H₃TaV in P4/nmm, compare: mixture by DFT-PBEsol -> PBEsol equilibrium volume 7.72 Å³ per atom, E_f (PBEsol) -0.270 eV atom⁻¹